Simulation summary

Crystal, Space group, System, Method, Remark, Result
SiO2 on (1-100) 4H-SiC, -, Si atom (bonded to 1 O at 1.76 Å and 3 C at 1.81 Å; 0.0 Å from the defect's centre; 0.6 Å into the 4H-SiC from the interface) at a Si dangling bond (backed by three C) (charge +1; 0.6 Å into the 4H-SiC from the interface) in a stack, r2SCAN ΔSCF on HSE06 geometries, atoms' shifts narrowly missed their lab check; one small model of the interface; the frozen core made Si's shifts 12% too large in test molecules, Si 2p binding energy shift with respect to the same atom without the defect 1.93 eV
monoclinic hafnia, "P21/c, No. 14", "Y_Hf–H_i center, charge -1, spin 1/2, about C1 symmetry, nucleus: Y with 7 O at 2.15 to 2.35 Å and 1 H at 2.73 Å, part of the defect, 4.23 Å from the atom with the most spin", PBEsol on HSE06 geometries, hardly checked against measurements for such a metal; this charge is never the stable one; the isotropic part lacks core polarization, ⁸⁹Y Fermi contact coupling a_iso 0.06 MHz; ⁸⁹Y dipolar hyperfine coupling constant T (A∥ = A_iso + 2T) -0.04 MHz
the gas-phase ligand exchange SiH(N(CH3)2)3 + Al(CH3)3 → SiH(CH3)(N(CH3)2)2 + Al(N(CH3)2)(CH3)2, -, -, transition-state theory with Eckart tunneling on PW6B95-D3(BJ)//ωB97X-D3(BJ), not checked against measurements; a lower saddle may exist, decadic logarithm of the reaction rate constant in cm³ per molecule per second at 100 °C in the high-pressure limit -20.7; decadic logarithm of the reaction rate constant in cm³ per molecule per second at 200 °C in the high-pressure limit -19.8; decadic logarithm of the reaction rate constant in cm³ per molecule per second at 300 °C in the high-pressure limit -19.1; decadic logarithm of the reaction rate constant in cm³ per molecule per second at 400 °C in the high-pressure limit -18.6
bare Mo(110) surface, -, "C atom (bonded to H and 2 C, and to 2 Mo of the surface) of intact adsorbed NiCp2, coverage 0.89 per nm²", r2SCAN+rVV10, "partly dissociated, with a bond stretched by over 18%; at best metastable, as a reacted form is lower", length of the C–H bond 1.10 Å; smallest bond length d(C–C) 1.49 Å; largest bonded C–C distance 1.52 Å; shortest C–Mo_surf bond distance 2.21 Å; longest C–Mo(surf) bond length 2.61 Å; height h above the top non-H atom of the adsorbate-free slab 2.0 Å
tetragonal (P42/nmc) ZrO2 with Ga on 9.38% of the cation sites and V on 9.38% of the cation sites, -, "stress-free, one quasi-random Zr26Ga3V3O64 cell", r2SCAN+rVV10, "the tetragonal cell is distorted, and is tetragonal only on average", CN_eff(O) 2.8; average bond length of O 2.049 Å
amorphous InGaZnO_x (In/Ga/Zn molar ratio 1/4/1), -, "Ga atom (bonded to 4 O; 3.71 Å from the defect) at an O vacancy holding two H (charge +2; as one H on metal and a hydroxyl; the missing O was bonded to 2 Ga and 1 Zn; nearest metals Ga at 1.9 Å, Ga at 2.2 Å, Zn at 2.6 Å, Ga at 3.0 Å and Ga at 3.6 Å)", LAK on r2SCAN geometries, "such values missed their lab check; a learned potential made the glass; the sign means little, as η is near 1", ⁷¹Ga C_Q 17.3 MHz
zinc blende GaN co-doped with 4.17% Be and 4.17% Ti on the cation sites, -, "stress-free, one quasi-random Ga44Be2Ti2N48 cell", r2SCAN meta-GGA, not checked against measurements, "energy difference from the wurtzite phase, E − E_wurtzite 22.0 meV per formula unit"
amorphous gallium zinc oxide with an atomic Ga:Zn ratio of 5:1, -, "O atom (bonded to 2 Ga and 2 Zn; 2.93 Å from the defect) at an O vacancy holding two H (charge +2; as one H on metal and a hydroxyl; the missing O was bonded to 3 Ga; nearest metals Ga at 1.8 Å, Ga at 1.8 Å, Ga at 2.5 Å, Ga at 3.3 Å and Ga at 3.4 Å)", r2SCAN meta-GGA, such values missed their lab check; a learned potential made the glass, ¹⁷O QCC (C_Q) 3.86 MHz; EFG tensor asymmetry 0.55